{"formula": "InGaZnO4 in the amorphous state", "case": "O atom (bonded to 1 In, 1 Ga and 1 Zn; 2.76 Å from the defect) at an O vacancy holding one H (charge -1; as H on metal; the missing O was bonded to 1 Ga and 2 Zn; nearest metals Ga at 1.7 Å, Zn at 1.9 Å, Zn at 2.1 Å, Ga at 3.2 Å and Ga at 3.6 Å)", "xc": "HSE06 on r2SCAN geometries", "remark": "such values missed their lab check; a learned potential made the glass; it may ionize in a larger cell; metals trap two of the electrons, and in HSE06 such forms are almost never as stable as charge +1", "electric quadrupole coupling constant C_Q of the O-17 nucleus [MHz]": 5.45}